Crystal; Symmetry; System; observed; Theory; Remark; Result
TiN(553); Fm-3m, no. 225; Ti-terminated (111) terraces with unreconstructed steps, PBEsol-preferred edge termination at μ halfway between the pure-element limits, least-coordinated atom Ti with 3 neighbours, N-rich by 0.67 atoms per period relative to bulk plus terraces; TiN (Fm-3m): work function = 4.7 eV; r2SCAN+rVV10 on rescaled PBEsol geometries; "not checked against measurements; run without spin, though a magnetic state lies lower"; work function 4.39 eV
dimerized Ge(100) (2×1) with a monolayer of Cl, one on each dimer atom; -; "O atom (in O4Ru; bonded to Ru, and to Ge of the surface; one of 2 alike) of reacted RuO4 (inserted into a surface bond), coverage = 0.78/nm2"; -; PBEsol ΔSCF on r2SCAN+rVV10 geometries; "its lab check passed, but had no case like this; other products may be lower; less sure, as electrons probably drifted into a level that the hole pulls down"; core-level O 1s binding energy (from the vacuum level of the adsorbate-free surface, calibrated to one measured line) 536.12 eV
(101)-oriented alpha-cristobalite SiO2 with 4.9 Q3 Si-OH surface sites per nm²; -; "band of the O-H stretch of weakly hydrogen-bonded OH bonded to Si (the lower in wavenumber of 2 such; 4 modes per cell), cell covering 1.6 square nanometres"; -; r2SCAN+rVV10; such values missed their lab check in r2SCAN+rVV10; "harmonic wavenumber (intensity-weighted mean) 3692 cm-1; harmonic wavenumber with D in place of H 2690 cm-1"
gaseous Hf(NEt2); -; name: (diethylamido)hafnium; -; binary-encounter-Bethe (BEB) theory on G0W0 levels//ωB97X-D3(BJ); not checked against measurements; "total electron-impact ionization cross section at 50 eV 21.3 Å²; total electron-impact ionization cross section at 70 eV 21.6 Å²; total electron-impact ionization cross section at 100 eV 20.4 Å²; total electron-impact ionization cross section at 200 eV 15.6 Å²; total electron-impact ionization cross section at 500 eV 8.94 Å²; total electron-impact ionization cross section at 1000 eV 5.37 Å²"
hexagonal wurtzite ZnO(0001) slab between the O-terminated (101) surfaces of two IrO2 electrodes shorted together; -; 8 cation planes thick, rutile IrO2 strained to fit the film, abrupt single-domain model; -; PBEsol on r2SCAN+rVV10 geometries; "not checked against measurements; sensitive to spin; a band edge is near the Fermi level in r2SCAN+rVV10, so carriers may spill into the film"; out-of-plane electric field in the film (negative if it opposes the polarization) -3.3 MV/cm
SnO2 (amorphous); -; one Ar atom, at one cell's bottleneck, in a ring of 5 Sn and 5 O atoms, centred 1.46 Å from the nearest atom of the undisturbed glass, closest contact Ar to O 2.46 Å; -; PBE0-D3(BJ) on r2SCAN+rVV10 geometries; "not checked against measurements; a learned potential made the glass; bonds of the glass change"; "barrier to permeation (highest point of the easiest path through the glass, relative to the free gas) 4.00 eV; barrier to diffusion (highest point of the easiest path through the glass, relative to the lowest site) 2.86 eV"
hexagonal La2O3; -; Hf_La-V_O associate, charge 0, spin 1/2, on the O site with 4 La at a mean 2.39 Å, about Cs symmetry, nucleus: La with 7 O at 2.36 to 2.70 Å, 3.76 Å from the atom with the most spin; -; r2SCAN on HSE06 geometries; "hardly checked against measurements for such a metal; this charge is never the stable one; the orbital term is left out, and may be large; the isotropic part lacks core polarization"; "isotropic ¹³⁹La hyperfine coupling a 12.3 MHz; axial ¹³⁹La hyperfine coupling b (A∥ = a + 2b) 1.93 MHz"
NiAl; Pm-3m, no. 221; H atom adsorption on the (110) surface, H adsorbed at the step of unreconstructed (5 4 -1) (step line along [1-11], 10.5 Å terraces), one per 9.9 Å of step, bonded to 1 Ni of the step foot and 1 Ni of the terrace; -; DFT-PBEsol; "not checked against measurements; on a coarse k-mesh; may be a saddle"; energy above its best site at the step 0.21 eV
NH3* → NH2* + H* on Ir(211) precovered with 14.6 F/nm²; -; 1.09 nm² of surface per periodic cell; -; r2SCAN+rVV10//rev-vdW-DF2; "not checked against measurements; the layer rearranges into a lower form than its reference; the layer rearranges into a higher form than its reference, and a lower one may exist; the layer has a lower arrangement that the search missed"; reaction energy (each species adsorbed separately) 1.37 eV
the aqueous oxidation of the Si-Si bond of SiH(OSiH3)2-SiH3 (a cluster model of silicon's native oxide) by H2O2 with NH3; -; 3 further explicit waters, etchant at 1 mol/L, its parts already together, multistep oxidation; -; LC-ωPBE-D3(BJ)/SMD//B3LYP-D4; "this method missed its lab check; rough, as its top isn't a saddle"; "Gibbs energy barrier at 25 °C (largest rise from the reactants or any minimum reached first) 75.8 kJ/mol; log10 of the Eyring rate per bond in s⁻¹ (25 °C, 1 mol/L of preassociated etchant) -0.5"
sapphire (Al2O3); -; Ga_Al-V_Al associate, charge 0, spin 3/2, about C1 symmetry, nucleus: O with 2 Al at 1.87 to 1.93 Å and 1 Ga at 2.03 Å, with the most spin; -; DD-PBE0 on HSE06 geometries; "a state with opposed spins is lower; the ground state is unsure"; "isotropic ¹⁷O hyperfine coupling a -18.0 MHz; axial ¹⁷O hyperfine coupling b (A∥ = a + 2b) -42.3 MHz; quadrupole coupling eQVzz/h of ¹⁷O -14.0 MHz; net spin on the atom (in its Voronoi cell) 0.825 electrons"
initially clean Pd(111) after adsorption of 22.9 F atoms per nm²; -; simulation cell with a 0.79 nm² cross-section parallel to the surface; -; r2SCAN+rVV10; "a rebuilt layer, which a real surface needn't reach; from a provisional projection; r2SCAN+rVV10's magnetism here may be an artefact"; "mean ICOHP of the intact back bonds to Pd before the modification (surface Pd bonded to 1 F of the added atoms) -0.87 eV; mean ICOHP of the intact back bonds to Pd after the modification (surface Pd bonded to 1 F of the added atoms) -0.87 eV"
TS of the ligand exchange MoHF5(g) + SiH4(g) → MoH2F4(g) + SiH3F(g); -; along the singlet reaction coordinate; -; ωB97X-D3(BJ); -; "magnitude of the imaginary frequency 259 cm-1; Mo-Si distance (additional bond between the two reactants) 3.00 Å; Mo-Si Mayer bond order (additional bond between the two reactants) 0.23; total Hirshfeld charge on the first reactant's atoms -0.05 e"
gas-phase ligand exchange SnCl2 + SiH3N(CH3)2 → Sn(N(CH3)2)Cl + SiH3Cl; -; -; -; CCSD(T)//ωB97X-D3(BJ); not checked against measurements; reaction enthalpy at 298 K 21.8 kJ/mol
Mo3Al; Pm-3n, no. 223; magnesium diffusion by exchange with a vacancy, Mo-site substitutional–vacancy pair, vacancy also on the Mo site; -; DFT-r2SCAN; -; "Bader charge of Mg (at the transition state) 1.54 e; magnetic moment of Mg (at the transition state) 0 μB; relaxation volume (at the transition state) 2.5 Å³; shortest Mg-Mo distance (at the transition state) 2.59 Å; shortest Mg-Al distance (at the transition state) 2.69 Å"
m-HfO2(001) on a-SiO2; -; "Si atom (bonded to 4 O at 1.57 to 1.88 Å; 1.7 Å from the defect's centre; 3.8 Å into the amorphous SiO2 from the interface) at an O vacancy (charge +2; 4.6 Å into the amorphous SiO2 from the interface) in a stack"; -; r2SCAN ΔSCF on HSE06 geometries; "atoms' shifts narrowly missed their lab check; one small model of the interface; the frozen core made Si's shifts 12% too large in test molecules; not converged with the cell's size"; core-level Si 2p binding-energy shift (relative to the same atom without the defect) 2.20 eV